Simulation summary

1. F-terminated TiN(111) (a full F monolayer on the sites of the next N layer), MoCl5 adsorbed, 0.93 nm² supercell: transition-state theory on rev-vdW-DF2//r²SCAN+rVV10 (remark: not checked against measurements) Arrhenius activation energy of molecular desorption (250 °C) 0.45 eV, log10 of the rate constant of molecular desorption in s⁻¹ (150 °C) 11.6, log10 of the rate constant of molecular desorption in s⁻¹ (250 °C) 12.6
2. aminated monoclinic HfO2(001), with 3.8 bridging NH2 and 3.8 bridging OH per nm², reaction [C6H6N]* + HfCl4 → Cl* + [C6H6N]HfCl3 at a full inhibitor layer of aniline (bound by aniline + NH2* → C6H6N* + NH3; 3.8 per nm²), 1.06 nm² cell, gas at 10 Pa: transition-state theory on ωB97M-V//r²SCAN+rVV10 (remark: not checked against measurements; in the adsorbed product the ligand only bridges to the surface; the slab has a lower form; with estimated vibrations) Arrhenius activation energy of desorption of the gaseous product (250 °C) 2.00 eV, log10 of the rate constant of desorption of the gaseous product in s⁻¹ (250 °C) 0.0
3. bare Ru(0001) surface, bis(cyclopentadienyl)nickel adsorbed on a full inhibitor layer of (dimethylamino)trimethylsilane (bound by SiMe3(NMe2) → SiC5H14N* + ½ H2; 1.9 per nm²), 10 Pa gas pressure, 1.57 nm² cell: transition-state theory on r²SCAN+rVV10 (remark: not checked against measurements; with estimated vibrations) log10 of the equilibrium fractional coverage by the intact molecule, ignoring reactions (250 °C) -8.6
4. bare Cu(111), reaction Ru(chd)(CO)3 → Ru(CO)3* + chd* (Ru(chd)(CO)3 = tricarbonyl(1,3-cyclohexadiene)ruthenium) at a full inhibitor layer of acetylacetone (enol) (bound by Hacac → C5H7O2* + ½ H2; 2.7 per nm²), less one molecule per cell,, 1.48 nm² cell, gas at 10 Pa: transition-state theory on rev-vdW-DF2//r²SCAN+rVV10 (remark: not checked against measurements; a higher saddle may lie on the way; the inhibitors move aside, over an unknown barrier; with estimated vibrations) log10 of the rate constant of the reaction from the adsorbed state in s⁻¹ (250 °C) 8.3
5. amorphous SiO2 carrying chemisorbed O-Mo(PhEt)(PhEt·H)* (from Mo(PhEt)2 + O-H*, H added to one PhEt), 4.1 OH per nm², reaction Mo(PhEt)(PhEt·H)* + H2 → MoH(PhEt)(PhEt·H)* + H* (with that H on an atom that held the fragment, and then MoC16H22 leaves to the gas), 1.45 nm² supercell: rev-vdW-DF2//r²SCAN+rVV10 (remark: not checked against measurements; a lower path may exist; an approximate top, which may be no true saddle; one patch of a glass that a learned potential made; the precursor's own reaction is doubtful; the saddle covers only part of the step; the slab has a lower form) activation barrier (from the adsorbed state) 0.96 eV, transition-state energy (relative to the separated reactants) 0.88 eV
6. bare W(110) surface, reaction [C4H9S]* + W(CO)6 → [C4H9S]W(CO)5* + CO at a full inhibitor layer of butanethiol (bound by BuSH → C4H9S* + ½ H2; 6.1 per nm²), less one molecule per cell,, 10 Pa gas pressure, 1.48 nm² cell: transition-state theory on rev-vdW-DF2//r²SCAN+rVV10 (remark: not checked against measurements; from a constrained structure, not a true saddle; the reference layer relaxed to a lower form; the top may be a constrained point on the way into the layer; with estimated vibrations) log10 of the net rate per site in s⁻¹, ignoring competing reactions (150 °C) -23.7, log10 of the net rate per site in s⁻¹, ignoring competing reactions (250 °C) -19.9, log10 of the net rate per site in s⁻¹, ignoring competing reactions (350 °C) -17.2